| compound | symmetry | theory | volume [Å³/atom] |
|---|---|---|---|
| Mn5Pt | No. 47 | SevenNet-l3i5 (machine-learned potential) | 12.3 |